First-principles data

GGA-PBEsol run on hexagonal close-packed elemental rubidium finished: compression modulus = 3 GPa [lab value: Rb (bcc, Im-3m): bulk modulus = 2.5 GPa]
MEAM (force field) run on V5Co (space group Cmmm, no. 65) finished: compression modulus = 161 GPa
r²SCAN run on TiAg3 (space group I4/mmm, no. 139) finished: compression modulus = 113 GPa
SevenNet-l3i5 (machine-learned potential) run on MnFe3Co (space group I4mm, no. 107) (remark: doubtful: it relaxed to a cell whose proportions differ from the given one's by over 8%) finished: compression modulus = 233 GPa
GGA-PBEsol run on Mg4La2PtLi (space group Amm2, no. 38) finished: compression modulus = 47 GPa
vdW-DF-cx run on LiAg3 (space group Pm-3m, no. 221), on the lattice of PtAg3 finished: compression modulus = 81 GPa
PET-OMat-S (machine-learned potential) run on Mn2CoSi (space group F-43m) (remark: doubtful: the cell is unstable against strain in DFT) finished: compression modulus = 211 GPa
PET-OMAD-S (machine-learned potential) run on Al7PBi2Sb4 (space group R3m, no. 160) finished: compression modulus = 50 GPa